DFT results

crystal & system & theory & remark & result \\
\hline
bare Ru(0001) & reaction Ru(tmm)(CO)3 → Ru(tmm)(CO)2* + CO* (Ru(tmm)(CO)3 = tricarbonyl(trimethylenemethane)ruthenium) at a full inhibitor layer of acetone (bound by acetone → C3H5O* + ½ H2; 4.4 per nm²), 1.57 nm² cell, gas at 10 Pa & transition-state theory on r2SCAN+rVV10 & not checked against measurements; from a constrained structure, not a true saddle; the inhibitors move aside, over an unknown barrier; the top may be a constrained point on the way into the layer; with estimated vibrations & Arrhenius activation energy of the reaction from the adsorbed state (250 °C) 0.38 eV; log10 of the prefactor of the reaction from the adsorbed state in s⁻¹ (250 °C) 12.8; log10 of the rate constant of the reaction from the adsorbed state in s⁻¹ (250 °C) 9.2; log10 of the reverse rate constant in s⁻¹ (250 °C) -6.3; log10 of the reaction probability per collision (250 °C) -2.5 \\
a-SiO$_2$ with a surface OH coverage of 4.1 per nm² & reaction O-H* + Ir(acac)3 → O-Ir(acac)2* + Hacac (Ir(acac)3 = tris(acetylacetonato)iridium) at a full inhibitor layer of (dimethylamino)trimethylsilane (bound by SiMe3(NMe2) + H* → SiC3H9* + C2H7N; 2.8 per nm²), less one molecule per cell,, 1.45 nm² cell, gas at 10 Pa & transition-state theory on r2SCAN+rVV10 & not checked against measurements; from a constrained structure, not a true saddle; one patch of a glass that a learned potential made; the slab has a lower form; the top may be a constrained point on the way into the layer; with estimated vibrations & Arrhenius activation energy of the reaction from the adsorbed state (250 °C) 1.46 eV; log10 of the rate constant of the reaction from the adsorbed state in s⁻¹ (250 °C) -3.5; log10 of the reverse rate constant in s⁻¹ (250 °C) 10.1; log10 of the reaction probability per collision (250 °C) -16.0 \\
clean TiN(100) & reaction [CHO2]* + Mo(CO)6 → [CHO2]Mo(CO)5* + CO at a full inhibitor layer of HCOOH (bound by HCOOH → CHO2* + ½ H2; 5.6 per nm²), 1.78 nm² cell, gas at 10 Pa & transition-state theory on r2SCAN+rVV10 & not checked against measurements; from a constrained structure, not a true saddle; its electronic state is in doubt; with estimated vibrations & Arrhenius activation energy of the reaction from the adsorbed state (250 °C) 1.74 eV; log10 of the prefactor of the reaction from the adsorbed state in s⁻¹ (250 °C) 10.6; log10 of the rate constant of the reaction from the adsorbed state in s⁻¹ (250 °C) -6.1 \\
amorphous HfO$_2$ surface with 6.7 F atoms per nm² & reaction Ru(tmm)(CO)3 → Ru(tmm)(CO)2* + CO (Ru(tmm)(CO)3 = tricarbonyl(trimethylenemethane)ruthenium), 1.19 nm² cell, gas at 10 Pa & transition-state theory on optB88-vdW//r2SCAN+rVV10 & r2SCAN+rVV10 missed its lab check on sticking probabilities; one patch of a glass that a learned potential made; the slab has a lower form & Arrhenius activation energy of the reaction from the adsorbed state (250 °C) 1.64 eV; log10 of the rate constant of the reaction from the adsorbed state in s⁻¹ (250 °C) -3.0; log10 of the reverse rate constant in s⁻¹ (250 °C) 12.2; log10 of the reaction probability per collision (250 °C) -11.3 \\
clean W(110) surface & reaction MoO2(acac)2 → C10H13MoO6* + H* (by C-H scission; MoO2(acac)2 = bis(acetylacetonato)dioxomolybdenum) at a full inhibitor layer of acetic acid (bound by AcOH → C2H3O2* + ½ H2; 7.4 per nm²), 1.48 nm² cell, gas at 10 Pa & transition-state theory on r2SCAN+rVV10 & not checked against measurements; from a constrained structure, not a true saddle; the inhibitors move aside, over an unknown barrier; with estimated vibrations & Arrhenius activation energy of the reaction from the adsorbed state (250 °C) 3.55 eV; log10 of the prefactor of the reaction from the adsorbed state in s⁻¹ (250 °C) 8.8; log10 of the rate constant of the reaction from the adsorbed state in s⁻¹ (250 °C) -25.5; log10 of the reaction probability per collision (250 °C) -37.3 \\
a-Al$_2$O$_3$ with a surface OH coverage of 7.2 per nm² & reaction [C2H5S2]* + MoCl5 → Cl* + [C2H5S2]MoCl4 at a full inhibitor layer of 1,2-ethanedithiol (bound by ethanedithiol + OH* → C2H5S2* + H2O; 2.7 per nm²), 1.11 nm² cell, gas at 10 Pa & transition-state theory on HSE06-D3(BJ)//r2SCAN+rVV10 & not checked against measurements; an unconfirmed saddle; one patch of a glass that a learned potential made; the slab has a lower form; with estimated vibrations & Arrhenius activation energy of the reaction from the adsorbed state (400 °C) 0.30 eV; log10 of the rate constant of the reaction from the adsorbed state in s⁻¹ (400 °C) 11.0; log10 of the reverse rate constant in s⁻¹ (400 °C) 7.6 \\
clean Cu(100) surface & reaction Ru(tmm)(CO)3 → Ru(tmm)(CO)2* + CO* (Ru(tmm)(CO)3 = tricarbonyl(trimethylenemethane)ruthenium) at a full inhibitor layer of (dimethylamino)trimethylsilane (bound by SiMe3(NMe2) → SiC5H14N* + ½ H2; 2.0 per nm²), less one molecule per cell,, 1.01 nm² cell, gas at 10 Pa & transition-state theory on r2SCAN+rVV10 & not checked against measurements; with estimated vibrations & Arrhenius activation energy of the reaction from the adsorbed state (250 °C) 0.35 eV; log10 of the prefactor of the reaction from the adsorbed state in s⁻¹ (250 °C) 13.1; log10 of the rate constant of the reaction from the adsorbed state in s⁻¹ (250 °C) 9.7; log10 of the reverse rate constant in s⁻¹ (250 °C) 5.4; log10 of the forward rate per site in s⁻¹, ignoring the reverse reaction (250 °C) 4.2 \\
(0001)-oriented 4H-SiC whose topmost Si atoms each carry one chemisorbed H & reaction Si-H* + MoCl5 → Si-Cl* + MoHCl4, 0.98 nm² cell, gas at 10 Pa & transition-state theory on HSE06-D3(BJ)//r2SCAN+rVV10 & r2SCAN+rVV10 missed its lab check on sticking probabilities; on the hexagonally stacked one of this polytype's two terraces & Arrhenius activation energy of the reaction from the adsorbed state (250 °C) 1.22 eV; log10 of the rate constant of the reaction from the adsorbed state in s⁻¹ (250 °C) 0.0; log10 of the reverse rate constant in s⁻¹ (250 °C) -5.2; log10 of the reaction probability per collision (250 °C) -12.1 \\